Simulation summary

formula; space group; functional; remark; result
tetragonal Al5 Cu2 Mn9; P4mm, no. 99; r2SCAN; -; "decomposition energy (negative if stable) 38 meV/atom; DOS at EF 0.47 per eV per atom"
Mg2GaGe2P5; C2221; r2SCAN; -; decomposition energy (negative if stable) 19 meV/atom
Ni10Co5O16; R-3m; r2SCAN+U; -; decomposition energy (negative if stable) 38 meV/atom
monoclinic Cd2 F5 H4 N1; P21/m, no. 11; r2SCAN+rVV10; -; decomposition energy (negative if stable) 25 meV/atom
orthorhombic thorium pyrophosphate (ThP2O7); P212121, no. 19; r2SCAN; -; decomposition energy (negative if stable) 12 meV/atom
cubic Hf1 Re1; Pm-3m, no. 221; r2SCAN; with spin-orbit coupling; decomposition energy (negative if stable) 33 meV/atom
orthorhombic Bi2 Ca4 O1; Pnma, no. 62; r2SCAN; -; decomposition energy (negative if stable) -59 meV/atom
Ba5Hf4TaN10; P4/n; r2SCAN+rVV10; with spin-orbit coupling; decomposition energy (negative if stable) 31 meV/atom
MgHg2CdGe2Si2P8; P-4; r2SCAN; -; decomposition energy (negative if stable) 20 meV/atom
triclinic Be6 Mg2 Se5 Te3; P1, no. 1; r2SCAN+rVV10; -; "decomposition energy (negative if stable) 49 meV/atom; cohesive energy (E_coh) 3.85 eV/atom"
trigonal Bi4 Sb5 Sn3 Sr4 Th8; P3m1, no. 156; r2SCAN+rVV10; -; "decomposition energy (negative if stable) 17 meV/atom; DOS at EF 0.20 per eV per atom"
Sr16Ge3As2Te7; P1; r2SCAN+rVV10; -; decomposition energy (negative if stable) 29 meV/atom
orthorhombic Al1 Cu1 Mg1 Rb2 Te4; C222, no. 21; r2SCAN+rVV10; with spin-orbit coupling; decomposition energy (negative if stable) 31 meV/atom
orthorhombic Ba5 Cs1 Nb1 Sb24 Ti17; Fmm2, no. 42; r2SCAN+rVV10; -; decomposition energy (negative if stable) 3 meV/atom
Sc2Ti11Mo8Pt3B24; Pmmm; r2SCAN; -; "decomposition energy (negative if stable) 41 meV/atom; cohesive energy (E_coh) 6.54 eV/atom; DOS at EF 0.37 per eV per atom"
MnScHf3N5; Cm; r2SCAN; -; "decomposition energy (negative if stable) 10 meV/atom; DOS at EF 0.20 per eV per atom"
Sr11P6O2; P-4m2; r2SCAN; -; decomposition energy (negative if stable) 49 meV/atom
WNi6Sn; P21/m; r2SCAN; -; "decomposition energy (negative if stable) 31 meV/atom; DOS at EF 0.56 per eV per atom"
monoclinic Ga1 Mo2 Si5 W1; C2, no. 5; r2SCAN; -; "decomposition energy (negative if stable) 36 meV/atom; DOS at EF 0.26 per eV per atom"
trigonal Cu1 Ga1 S4 Sr1 Zn1; P31, no. 144; r2SCAN; -; decomposition energy (negative if stable) 36 meV/atom
tetragonal Al1 Ba1 Ga26 Nb1 O5 Ti8; I4mm, no. 107; r2SCAN; -; "decomposition energy (negative if stable) 98 meV/atom; DOS at EF 0.27 per eV per atom"
HfV4O12; R-3; HSE06; -; decomposition energy (negative if stable) 33 meV/atom
triclinic Gd15 O24 Pb1; P1, no. 1; r2SCAN; -; decomposition energy (negative if stable) 13 meV/atom
trigonal Ba21 F12 O1 S8 Se6; P-31m, no. 162; r2SCAN; -; decomposition energy (negative if stable) 30 meV/atom
orthorhombic B4 C7 Re2 W7; Pmm2, no. 25; r2SCAN; -; "decomposition energy (negative if stable) 21 meV/atom; cohesive energy (E_coh) 7.69 eV/atom; DOS at EF 0.22 per eV per atom"
Pb2ZnTeF4; Pmn21; r2SCAN; with spin-orbit coupling; decomposition energy (negative if stable) 45 meV/atom
trigonal B8 Hf3 Hg2 N1 Pb1 Sc3; P31m, no. 157; r2SCAN; -; "decomposition energy (negative if stable) 73 meV/atom; cohesive energy (E_coh) 5.88 eV/atom; DOS at EF 0.24 per eV per atom"
orthorhombic titanium dioxide (TiO2); Pbca, no. 61; r2SCAN; -; decomposition energy (negative if stable) 49 meV/atom
Al3VO6; P-1; r2SCAN+U; -; decomposition energy (negative if stable) 23 meV/atom
(C16H17ONSe)(C16H17O2N); P1; r2SCAN+D4; -; decomposition energy (negative if stable) 188 meV/atom
tetragonal vanadium pentoxide (V2O5); P4/n, no. 85; r2SCAN+D4; -; decomposition energy (negative if stable) -67 meV/atom
triclinic Bi5 Ga1 Ge1 O21 Si5; P1, no. 1; B3LYP; with spin-orbit coupling; decomposition energy (negative if stable) 81 meV/atom